CoMg$_{30}$BiO$_{32}$ (space group #123); r2SCAN+U; ΔE$_f$: -2.86 eV/atom
PbSr$_2$BaI$_8$ (space group #10); r2SCAN+rVV10; ΔE$_f$: -1.62 eV/atom
Al$_2$Cu$_3$Mg (space group #123); r²SCAN; ΔE$_f$: -0.18 eV/atom
C$_7$H$_{19}$Cl$_2$N$_3$OPtS (space group #9); r2SCAN+rVV10; ΔE$_f$: -0.27 eV/atom
UHTeI (space group #160); r2SCAN+rVV10; ΔE$_f$: -0.91 eV/atom
Mn$_2$CaB$_6$ (space group #71); r²SCAN; ΔE$_f$: -0.46 eV/atom
VIrPd2 (space group Ama2); r²SCAN; ΔE$_f$: -0.28 eV/atom
In$_2$Ag$_{15}$La$_2$ (space group #166); r²SCAN; ΔE$_f$: -0.13 eV/atom
Ir$_2$SrP$_2$ (space group #15); r²SCAN; ΔE$_f$: -0.97 eV/atom
C$_{13}$H$_{10}$I$_2$N$_2$O (space group #15); r2SCAN+rVV10; ΔE$_f$: -0.06 eV/atom
Ga$_5$In$_7$ (space group #25); r²SCAN; ΔE$_f$: 0.09 eV/atom
CrMnMg$_6$O$_8$ (space group #123); r2SCAN+U; ΔE$_f$: -2.70 eV/atom
MnCaAs$_2$ (space group #129); r²SCAN; ΔE$_f$: -0.88 eV/atom
Sn$_3$Pt$_2$Sc$_3$ (space group #189); r²SCAN; ΔE$_f$: -0.96 eV/atom
RbLiIrCl6 (space group P312); r2SCAN+rVV10; ΔE$_f$: -1.36 eV/atom
Al$_2$Ca$_2$SrGe$_2$ (space group #71); r²SCAN; ΔE$_f$: -0.61 eV/atom
V$_2$InBiO$_8$ (space group #164); r²SCAN; ΔE$_f$: -2.11 eV/atom
Ce$_4$B$_4$I$_5$ (space group #12); r2SCAN+rVV10; ΔE$_f$: -1.21 eV/atom
Co$_3$Ti$_2$Zr$_3$ (space group #63); r²SCAN; ΔE$_f$: -0.19 eV/atom
Sr12Pd6Bi (space group Im-3); r²SCAN; ΔE$_f$: -0.52 eV/atom
NaYUS4 (space group Imma); r2SCAN+rVV10; ΔE$_f$: -1.94 eV/atom
Mn$_2$Rb$_3$Cl$_2$F$_5$ (space group #139); r2SCAN+U; ΔE$_f$: -2.74 eV/atom
ScHf3Pt2 (space group Pmc21); r²SCAN; ΔE$_f$: -0.92 eV/atom
C$_9$H$_{13}$N$_5$S$_2$ (space group #2); r2SCAN+rVV10; ΔE$_f$: -0.10 eV/atom